Crystal  Symmetry  Functional  Result
hexagonal U2Ta  P6/mmm, hexagonal  r2SCAN meta-GGA  average volume per atom 19.2 A^3/atom
orthorhombic Li4FeP2  Immm, orthorhombic  r2SCAN meta-GGA  average volume per atom 22.7 A^3/atom
cubic Rb3FeH6  Fm-3m, cubic  LDA (VWN)  largest atomic spin magnetic moment 1.060 μB
MnGe3Te4  R-3m  DFT (PBEsol)  average volume per atom 25.0 A^3/atom